Computed values

At the PET-OMAD-S (machine-learned potential) level, Cu2ScMg in Fm-3m shows an aggregate compressional wave velocity VP of 5.095 km/s, a polycrystalline transverse sound velocity of 2.750 km/s and a ΘD (elastic) of 365.2 K.
According to vdW-DF-C09, Zn4SSeTe2 in Pmm2 has a density of states N(E) averaged over approximately EF ± 0.2 eV of 0.224 states/eV per atom.
At the SG4 level, GaAl3P2Bi2 in R3m (+0.75% biaxial strain in the (0001) plane) (remark: without LO-TO splitting) shows a maximum zone-center phonon frequency (no LO-TO splitting) of 417 cm-1.
According to HSE06, Ta2BaKO6 in Fm-3m has a density of states N(E) averaged over approximately EF ± 0.2 eV of 0.149 states/eV per atom, a shear modulus (VRH average) of 118.7 GPa, a Young's modulus (Voigt–Reuss–Hill average) of 298.6 GPa, a c11 of 412.6 GPa, a c12 of 102.2 GPa and a c44 of 99.10 GPa.
At the optPBE-vdW level, TeSe2 in C2 (ε_[010] = +0.8%, uniaxial) (remark: doubtful: it relaxed to a cell whose proportions differ from the given one's by over 8%) shows an elastic strain energy of 0.068 meV per atom and a tension-positive uniaxial stress of 0.117 GPa.
According to DD-PBE0, zincblende gallium mononitride has a theoretical lowest direct bandgap of 3.015 eV. Measurements on it find a band gap of 3.3 eV (zincblende, 0 K, direct).
At the r2SCAN level, InHf2B2 in Cmmm (lattice fixed to that of Ti2InB2) shows a λep of 0.329 and an electronic mean free path at room temperature of 11.77 nm.
At the MACE-MPA-0 (machine-learned potential) level, Ta4W5 in P-3m1 shows a minimum optical phonon frequency ω_min at the Γ point (imaginary modes negative) of 101.0 cm-1.
At the rigid-ion Morse (force field) level, BaAl2O4 in P6322 (+3% uniaxial strain along [0001], other dimensions held) shows an elastic strain energy of 7.741 meV per atom and a tension-positive uniaxial stress of 5.493 GPa.
At the PBEsol level, In2AgSc3 in P4/mmm shows an incompressibility of 79 GPa.
At the PBEsol level, BaGeO3 (barium metagermanate) in R-3 ((11-20)-plane biaxial strain: +1%) shows an elastic strain energy of 1.305 meV per atom and an average of the two in-plane principal stresses (tension taken as positive) of 1.465 GPa.
At the PET-OMAD-S (machine-learned potential) level, Mo3Ti in P4/mmm shows a shear modulus (VRH average) of 63.18 GPa, a Young's modulus (Voigt–Reuss–Hill average) of 172.0 GPa, a c11 of 334.7 GPa, a c12 of 146.9 GPa, a c13 of 145.9 GPa and a c33 of 311.5 GPa.
According to MACE-MPA-0 (machine-learned potential), Al3NiIr2Ti3 in P-62m (remark: without LO-TO splitting) has a maximum zone-center phonon frequency (no LO-TO splitting) of 295 cm-1.
At the HSE06+D3(BJ) level, 3R-tantalum(IV) selenide in R3m (remark: without LO-TO splitting) shows a maximum zone-center phonon frequency (no LO-TO splitting) of 268 cm-1.
According to HISS, GaNi2Si in P63/mmc (lattice fixed to that of Ni2GaAl) has a theoretical energy band gap of 0.0 eV.
At the SevenNet-l3i5 (machine-learned potential) level, Co2Ba2OSe2F2 in I4/mmm shows a shear modulus (VRH average) of 24.83 GPa, a Young's modulus (Voigt–Reuss–Hill average) of 66.65 GPa, a c11 of 131.6 GPa, a c12 of 65.69 GPa, a c13 of 44.09 GPa and a c33 of 85.63 GPa.
At the PET-MAD-S 1.6 (machine-learned potential) level, Ta2NbHfGe2 in Cmcm (P = 5 GPa) (remark: without LO-TO splitting) shows a maximum zone-center phonon frequency (no LO-TO splitting) of 276 cm-1.
At the PET-OMat-S (machine-learned potential) level, Sn2Co2LaB in P4/mmm shows a c44 of 46.20 GPa, a polycrystalline Poisson's ratio ν (Hill average) of 0.308, an aggregate compressional wave velocity VP of 4.534 km/s, a polycrystalline transverse sound velocity of 2.389 km/s and a ΘD (elastic) of 305.5 K.
At the r2SCAN+SOC level, Na2ZnGeCl6 in R3 shows a ΔEf of -1.5 eV/atom.
At the r2SCAN level, Sn3Zn4GeN8 in P1 shows an effective mass of electrons of 0.10 m_0.
At the HSE06+BSE level, AgAlO2 in P63/mmc (+2.25% shear strain between [11-20] and [0001]) shows a BSE refractive index at 589 nm of 2.479.
According to MACE-MPA-0 (machine-learned potential), In4Al2P3Sb3 in P3m1 (-1.6% uniaxial strain along [11-20]) has an elastic strain energy of 1.474 meV per atom and a tension-positive uniaxial stress of -1.012 GPa.
According to HISS+SOC, Y3BiS4Se2 in Pm (remark: doubtful: it includes the strain energy of another functional's geometry) has a ΔH_mix relative to Bi2S2Se (R-3m) and Y2S2Se (R-3m) of -4.864 meV per atom.
At the r2SCAN level, SrHfO3 (strontium hafnium oxide) in Cmcm ((010) in-plane biaxial strain of +3%, no out-of-plane cell relaxation) (remark: without LO-TO splitting) shows a maximum zone-center phonon frequency (no LO-TO splitting) of 774 cm-1.